DFT results

alpha-quartz SiO2 (P3_221), complex of a substitutional N impurity at the O site and a substitutional Ge impurity at the Si site, charge -1, atom: N with 1 Si at 1.63 Å and 1 Ge at 1.72 Å, part of the defect
functional: r2SCAN ΔSCF
remark: such values missed their lab check
N 1s core-level binding energy shift relative to substitutional N on the O site in charge state -1: 0.55 eV
initial-state component of the N 1s XPS chemical shift, referenced to nitrogen substituting for oxygen in the -1 charge state: 0.83 eV
core-hole screening contribution to the N 1s binding-energy shift with respect to substitutional N_O with charge -1: -0.28 eV